First-principles data

formula & space group & system & functional & remark & result \\
\hline
NbMo$_{5}$Pt$_{2}$ & P-4m2 & - & rSCAN & - & density of states N(E) averaged over approximately E$_{F}$ ± 0.2 eV 1.098 states/eV per atom \\
TaIrRhZn & I-4m2 & - & DFT (r2SCAN) & - & density of states N(E) averaged over approximately E$_{F}$ ± 0.2 eV 0.271 states/eV per atom; avg. Fermi velocity v$_{F}$ 7.453 10⁵ m/s; direction-averaged Drude plasma frequency 5.290 eV; basal-plane Drude plasma energy ħω_p 2.705 eV; ħω_p,c 8.326 eV; ρ$_{0λ}$ averaged over transport directions 13.69 10⁻¹⁶ Ω m² \\
HfZrB4 & Immm & - & DFT (r2SCAN) & - & density of states N(E) averaged over approximately E$_{F}$ ± 0.2 eV 0.099 states/eV per atom; direction-averaged Drude plasma frequency 4.661 eV; ρ$_{0λ}$ averaged over transport directions 22.59 10⁻¹⁶ Ω m² \\
Ba3LaO4 & C2/m & -1.5% biaxial strain in the (001) plane & WC & - & density of states N(E) averaged over approximately E$_{F}$ ± 0.2 eV 0.204 states/eV per atom; total energy per atom referenced to zero strain 4.804 meV atom⁻¹; average in-plane stress (tensile positive) -2.772 GPa \\
TaNbRu$_{4}$Rh$_{2}$ & P4/mmm & - & DFT (LDA) & - & density of states N(E) averaged over approximately E$_{F}$ ± 0.2 eV 0.922 states/eV per atom \\
WRuIr$_{2}$ & I-4m2 & lattice parameters set to WRuNi$_{2}$ values & revTPSS & - & density of states N(E) averaged over approximately E$_{F}$ ± 0.2 eV 0.606 states/eV per atom; avg. Fermi velocity v$_{F}$ 5.771 10⁵ m/s \\
LaMnCoP$_{2}$ & I-4m2 & - & MS-B86bl & - & density of states N(E) averaged over approximately E$_{F}$ ± 0.2 eV 0.671 states/eV per atom \\
TiAl$_{2}$ & Cmmm & +6.75% shear, axes [100] and [001] & DFT (r2SCAN) & - & density of states N(E) averaged over approximately E$_{F}$ ± 0.2 eV 0.401 states/eV per atom; total energy per atom referenced to zero strain 23.62 meV atom⁻¹; shearing stress 7.207 GPa \\
PdAu$_{2}$Sn$_{4}$ & R-3m & uniaxially strained by +3% along [0001] & hybrid DFT (HSE06) & - & density of states N(E) averaged over approximately E$_{F}$ ± 0.2 eV 0.366 states/eV per atom; total energy per atom referenced to zero strain 4.805 meV atom⁻¹; tension-positive uniaxial stress 1.999 GPa \\
Pt2IrSi3 & P4/mmm & - & DFT (LDA) & - & density of states N(E) averaged over approximately E$_{F}$ ± 0.2 eV 0.458 states/eV per atom \\
ZnSc2O & R3m & on the lattice of MgSc2O & hybrid DFT (HSE06) & - & density of states N(E) averaged over approximately E$_{F}$ ± 0.2 eV 0.593 states/eV per atom; avg. Fermi velocity v$_{F}$ 3.289 10⁵ m/s \\
In$_{2}$GeBi$_{2}$ & C2/m & - & DFT (r2SCAN) & doubtful & density of states N(E) averaged over approximately E$_{F}$ ± 0.2 eV 0.363 states/eV per atom \\
WTaMoRu & P4mm & on the lattice of TiTaMoRu & DFT (LDA) & - & density of states N(E) averaged over approximately E$_{F}$ ± 0.2 eV 0.693 states/eV per atom; avg. Fermi velocity v$_{F}$ 3.581 10⁵ m/s \\
Au$_{2}$GeSSe$_{2}$ & Imm2 & - & TASK & - & density of states N(E) averaged over approximately E$_{F}$ ± 0.2 eV 0.355 states/eV per atom \\
YRuCu & Imma & +2% biaxial strain parallel to (001), zero out-of-plane strain & DFT (r2SCAN) & - & density of states N(E) averaged over approximately E$_{F}$ ± 0.2 eV 0.634 states/eV per atom; total energy per atom referenced to zero strain 12.89 meV atom⁻¹; average in-plane stress (tensile positive) 5.742 GPa \\
TaRh2 & Cmcm & - & DFT (r2SCAN) & - & density of states N(E) averaged over approximately E$_{F}$ ± 0.2 eV 0.619 states/eV per atom \\